## C-type Y2O3, V_{O}-V_{Y} complex, charge 0, spin 1/2, on the Y site with 6 O at a mean 2.28 Å, about C1 symmetry, nucleus: Y with 6 O at 2.21 to 2.36 Å, 2.34 Å from the atom with the most spin
DD-PBE0 on HSE06 geometries results
remark: this charge is never the stable one; the isotropic part lacks core polarization
⁸⁹Y isotropic hyperfine coupling constant: 6.25 MHz
axial component b of the ⁸⁹Y hyperfine tensor (where A∥ = a + 2b): 0.18 MHz

## rutile GeO2 in P42/mnm, interstitial palladium (Pd_{i}) diffusion, path: the lowest for long-range travel along one line, charge 0
HSE06 results
remark: not checked against measurements
Em: 0.22 eV

## clean AlN(10-10) surface, surface N atom (bonded to 2 Al, and to Ti of the adsorbate; 0.3 Å above the adsorbate-free surface's top heavy atom) beside the adsorbed product of the step TiCl4 → TiCl3* + Cl*, coverage 1.08 per nm²
HSE06 ΔSCF on r2SCAN+rVV10 geometries results
remark: its lab check passed, but had no case like this; the product may have lower forms
N 1s core-level binding energy (CLBE, from the surface's pre-adsorption vacuum level, aligned to one measured peak): 401.52 eV
EB(N 1s) − EB(substrate N 1s): 0.40 eV

## hydroxylated m-HfO2(-111) surface (OH coverage: 2.3 nm⁻² terminal, 2.3 nm⁻² bridging), band of the torsion of OH bonded to Hf (one mode per cell) at the reacting site before the step O-H* + ZrCl4 → O-ZrCl3* + HCl, 1.3 nm² cell
rev-vdW-DF2 results
remark: such values missed their lab check in r2SCAN+rVV10
harmonic vibrational frequency: 519 1/cm

## HBr-modified a-InGaZnO4 (0.9 HBr per nm² added to the bare surface), recoil ejection of Br from the surface, kick along the outward normal to the Br atom, which has 2 Br-Zn bonds to the surface and is outermost, 1.16 nm² cell at 0 K, one trajectory after a recoil of 4.507 eV
r2SCAN molecular dynamics results
remark: the fragment may still share charge with the slab where its flight was stopped; a learned potential made the glass
highest force resisting the escape of Br from the surface: 1.96 eV/Å
Br height change z − z0 at the peak restoring force: 0.79 angstrom
off-normal flight angle at the point of Br escape: 6 °
lateral kinetic energy of the Br atom as it clears the surface: 0.01 eV
slab kinetic energy at the moment of Br escape: 0.32 eV
largest slab-atom displacement at the moment the ejected Br comes clear: 0.55 angstrom

## dissociation of adsorbed CH3CH(CH3)OH into adsorbed CH3CH(CH2)OH and H on F-precovered Mo(110) (10.7 F atoms per nm²), 1.12 nm² cell
rev-vdW-DF2 results
remark: this method missed its lab check on clean surfaces' barriers; the layer has a lower arrangement that the search missed; the layer rearranges into a higher form than its reference, and a lower one may exist; any barrier to entering the layer is left out
transition-state energy referenced to the vapor-phase reactant: -0.25 eV

## gaseous Fe(CO)3(NH3), name: amminetricarbonyliron
binary-encounter-Bethe (BEB) theory on G0W0 levels//ωB97X-D3(BJ) results
remark: not checked against measurements
electron collisional ionisation rate coefficient in a Maxwellian plasma with kT_e = 2 eV: 9.4e-16 m³/s
electron collisional ionisation rate coefficient in a Maxwellian plasma with kT_e = 3 eV: 4.9e-15 m³/s
electron collisional ionisation rate coefficient in a Maxwellian plasma with kT_e = 5 eV: 2.4e-14 m³/s
electron collisional ionisation rate coefficient in a Maxwellian plasma with kT_e = 10 eV: 1.1e-13 m³/s

## rearranged bare (0001) surface of β-Si3N4 after bromine replaces 2.0 nitrogen atoms per square nanometer in a ratio of 3 Br to one N, 1.50 nm² cell
rev-vdW-DF2//r2SCAN+rVV10 results
remark: a rebuilt layer, which a real surface needn't reach
change in vacuum level on surface modification, aligned to the potential in the slab interior: 0.18 eV